Task: estimate the DFT (LDA) result for Ti6MoCu [Pmmm, orthorhombic] (remark: doubtful: it includes the strain energy of another functional's geometry).
Answer: energy difference ΔE with respect to the I4/mmm ordered configuration -0.092 meV/atom

Task: estimate the PET-OMAD-S (machine-learned potential) result for Sc4GeSe3 [Cmmm, orthorhombic].
Answer: energy difference ΔE with respect to the I4/mmm ordered configuration -0.924 meV/atom

Task: estimate the MACE-MPA-0 (machine-learned potential) result for Au4In3Sb [P2/c] (remark: doubtful: the cells may differ in a second way, such as a distortion that only some of them made, so their differences needn't come from the stated change).
Answer: energy difference ΔE with respect to the I4/mmm ordered configuration -18.95 meV/atom

Task: estimate the MACE-MPA-0 (machine-learned potential) result for TiRu4Al3 [P4/mmm, tetragonal].
Answer: energy difference ΔE with respect to the I4/mmm ordered configuration 24.67 meV/atom

Task: estimate the WC result for Ir3CuZn4 [Cmcm] (remark: doubtful: it includes the strain energy of another functional's geometry).
Answer: energy difference ΔE with respect to the I4/mmm ordered configuration -10.30 meV/atom

Q: What does PET-OMat-S (machine-learned potential) give for Yb4SiSe3 [Pmmm, orthorhombic]?
A: The energy difference ΔE with respect to the I4/mmm ordered configuration is 10.10 meV/atom.

Q: What does SevenNet-0 (machine-learned potential) give for Pt2Ag [Cmmm, orthorhombic]?
A: The energy difference ΔE with respect to the I4/mmm ordered configuration is -12.65 meV/atom.

Task: estimate the optB88-vdW result for Au2Cu [Cmmm, orthorhombic] (remark: doubtful: it includes the strain energy of another functional's geometry).
Answer: energy difference ΔE with respect to the I4/mmm ordered configuration 31.36 meV/atom

Task: estimate the PET-OMat-S (machine-learned potential) result for Ta6VFe [Pmmm, orthorhombic].
Answer: energy difference ΔE with respect to the I4/mmm ordered configuration -3.785 meV/atom

Task: estimate the MS-B86bl result for NbW5Mo2 [P42/mmc, tetragonal] (remark: doubtful: it includes the strain energy of another functional's geometry).
Answer: energy difference ΔE with respect to the I4/mmm ordered configuration 2.338 meV/atom

Task: estimate the r2SCAN+SOC result for Mg2Sc2Pd3Pt9 [Fmm2, orthorhombic] (remark: doubtful: it includes the strain energy of another functional's geometry).
Answer: energy difference ΔE with respect to the I4/mmm ordered configuration -0.960 meV/atom

Task: estimate the SCAN+rVV10 result for PtRhNiAl3 [P4mm, tetragonal] (remark: doubtful: it includes the strain energy of another functional's geometry).
Answer: energy difference ΔE with respect to the I4/mmm ordered configuration 16.39 meV/atom

Q: What does SevenNet-l3i5 (machine-learned potential) give for Li3UO4 [Pmmm]?
A: The energy difference ΔE with respect to the I4/mmm ordered configuration is 190.8 meV/atom.

Q: What does DFT-HSE06 give for Ta3HfO8 [P2/c, monoclinic] (remark: doubtful: it includes the strain energy of another functional's geometry)?
A: The energy difference ΔE with respect to the I4/mmm ordered configuration is -29.04 meV/atom.

Q: What does MACE-MPA-0 (machine-learned potential) give for Sc4SbTe3 [Pmmm, orthorhombic]?
A: The energy difference ΔE with respect to the I4/mmm ordered configuration is -1.748 meV/atom.

Q: What does OFR2 give for Sc4SiSe2S [Pmmm, orthorhombic] (remark: doubtful: it includes the strain energy of another functional's geometry)?
A: The energy difference ΔE with respect to the I4/mmm ordered configuration is 15.14 meV/atom.